Experimentally, AuBr3Cs (I4/mmm) has an optical gap of 1.6 eV (distorted perovskite, optical reflectivity). When mixed-valence perovskite AuBr3Cs is calculated with r2SCAN+D4, the calculated smallest direct gap is 0.694 eV.